Computed values

r2SCAN on HSE06 geometries predicts that the hafnium-zinc pair (Hf_In–Zn_In) in cubic In2O3 (charge +1, spin 1/2, on the In site with 6 O at a mean 2.19 Å and the In site with 6 O at a mean 2.19 Å, about C1 symmetry, nucleus: In with 6 O at 2.12 to 2.43 Å, 2.43 Å from the atom with the most spin) (remark: a lower, rearranged state exists) has a ¹¹⁵In nuclear quadrupole coupling constant of -103 MHz and a ∫(ρ↑ − ρ↓) dV over the atom's Voronoi cell of -0.003 electrons.